When Ca2Cu (I4/mmm, #139) is calculated with r²SCAN, the mass density is 2.80 g/cm3, the formation energy ΔE_cp relative to the most competing phases is 78 meV atom⁻¹, the cohesive energy E_c is 2.69 eV per atom and the electronic density of states at the Fermi level N(E_F) is 0.82 per eV per atom. When Li2HfF6 (P-31m, #162) is calculated with r²SCAN, the mass density is 5.20 g/cm3, the formation energy ΔE_cp relative to the most competing phases is -15 meV atom⁻¹ and the cohesive energy E_c is 5.36 eV per atom.